Calculated properties

r²SCAN predicts that ZrRh5P (space group P4/mmm) has a reflectance (450 nm) of 55 %, a reflectance (550 nm) of 51 %, a reflectance (633 nm) of 50 % and a reflectance (650 nm) of 50 %.
r²SCAN gives Zn5Al3 (space group R-3m) a reflectance (450 nm) of 82 %, a reflectance (550 nm) of 74 %, a reflectance (633 nm) of 80 % and a reflectance (650 nm) of 82 %.
r²SCAN gives NiPdPt2 (space group R-3m) a reflectance (450 nm) of 65 %, a reflectance (550 nm) of 69 %, a reflectance (633 nm) of 71 % and a reflectance (650 nm) of 71 %.
r²SCAN predicts that SrNi2P2 (space group I4/mmm) has a reflectance (450 nm) of 30 %, a reflectance (550 nm) of 40 %, a reflectance (633 nm) of 52 % and a reflectance (650 nm) of 55 %.
r²SCAN gives MoAlP (space group I4mm) a reflectance (450 nm) of 55 %, a reflectance (550 nm) of 54 %, a reflectance (633 nm) of 51 % and a reflectance (650 nm) of 50 %.
r²SCAN predicts that Sr2Rh3PdSn4 (space group P-4m2) has a reflectance (450 nm) of 43 %, a reflectance (550 nm) of 56 %, a reflectance (633 nm) of 61 % and a reflectance (650 nm) of 62 %.
r²SCAN predicts that Ti2MoNi (space group P4/mmm) has a reflectance (450 nm) of 55 %, a reflectance (550 nm) of 64 %, a reflectance (633 nm) of 62 % and a reflectance (650 nm) of 61 %.
r²SCAN gives LiBaTl4 (space group Cmcm) a reflectance (450 nm) of 69 %, a reflectance (550 nm) of 71 %, a reflectance (633 nm) of 74 % and a reflectance (650 nm) of 74 %.